Simulation summary

We ran r2SCAN+rVV10 on the reaction O-H* + WCl6 → O-WCl5* + HCl (first ligand exchange) on hydroxylated α-Al₂O₃(0001) surface bearing 15.3 bridging OH per nm² (1.37 nm² supercell) (remark: not checked against measurements; other bonds change too) and found that its E_rxn (non-interacting reactants to non-interacting products) is -0.78 eV, its reaction energy ΔE from non-interacting reactants to adsorbed products, desorption not included is -1.30 eV and its energy change on desorption of the product molecule (adsorbed → gas) is 0.52 eV.
We ran r2SCAN-D4//ωB97X-D3(BJ) on the gas-phase dissociative electron attachment e⁻ + PH(NEt2)2 → P(NEt2)2⁻ + H (remark: not checked against measurements) and found that its thermodynamic threshold energy at 0 K is 2.53 eV.
When substitutional N on the Si site with added H near the Si₄O₅N₂/Si(001) interface (in the silicon, 2.1 Å away from interface 1) is calculated with HISS (remark: one site in one model; one charge is only metastable; the defect moves or rebonds away from this site; its rebonding leaves an atom further out short of a bond; its depth differs with its charge; the same calculation in HSE06 missed its lab check), the trap energy ET − EV for the -1/-2 transition, referenced to the Si valence band is 1.79 eV.
When a free-standing 0.8 nm thick (010) film of Ru2Si (Pnma) (4 atomic layers, 300 K, current along [001]) is calculated with PBEsol + non-self-consistent spin-orbit coupling on rescaled r2SCAN geometries (remark: not checked against measurements), the ballistic Landauer conductance per unit width at μ − EF = -0.2 eV is 3.03 G₀/nm, the ballistic Landauer conductance per unit width at μ − EF = -0.1 eV is 3.24 G₀/nm, the ballistic Landauer conductance per unit width at μ − EF = +0.1 eV is 3.96 G₀/nm and the ballistic Landauer conductance per unit width at μ − EF = +0.2 eV is 3.60 G₀/nm.